Simulation summary

According to MACE-MPA-0 (machine-learned potential), YFe4Sn6 [I-42m] has an elastic constant C44 of 40.55 GPa, a Poisson's ratio (Hill average) of 0.286, a longitudinal speed of sound in a polycrystal of 4.207 km/s, a transverse speed of sound in a polycrystal of 2.302 km/s and an elastic Debye temperature of 281.9 K.

At the PET-MAD-S 1.6 (machine-learned potential) level, ZnIr2Sn2 [P-3m1] shows an elastic constant C44 of 66.49 GPa, a Poisson's ratio (Hill average) of 0.348, a longitudinal speed of sound in a polycrystal of 4.065 km/s, a transverse speed of sound in a polycrystal of 1.960 km/s and an elastic Debye temperature of 250.2 K.

According to PET-MAD-S 1.6 (machine-learned potential), Sc6PtTe2 [P-62m] has an elastic constant C44 of 53.66 GPa, a Poisson's ratio (Hill average) of 0.285, a longitudinal speed of sound in a polycrystal of 4.499 km/s, a transverse speed of sound in a polycrystal of 2.466 km/s and an elastic Debye temperature of 291.3 K.

At the PET-OMat-S (machine-learned potential) level, Fe2Pt2Ni3 [I4/mmm] shows an elastic constant C44 of 58.18 GPa, a Poisson's ratio (Hill average) of 0.349, a longitudinal speed of sound in a polycrystal of 4.496 km/s, a transverse speed of sound in a polycrystal of 2.166 km/s and an elastic Debye temperature of 311.4 K.